Within HSE, Ti_W in free-standing monolayer 2H-WS2 under 2% biaxial compressive strain (remark: such sites, shapes and spins missed their lab check) is found to have a d(Ti–S) to the nearest neighbour at q = +1 of 2.39 angstrom, an atomic charge of Ti by Bader partitioning, total charge +1 of 1.69 e, a d(Ti–S) to the nearest neighbour at q = 0 of 2.38 angstrom, an atomic charge of Ti by Bader partitioning, total charge 0 of 1.68 e, a net spin magnetic moment (q = -1) of 1 Bohr magnetons and a d(Ti–S) to the nearest neighbour at q = -1 of 2.35 angstrom.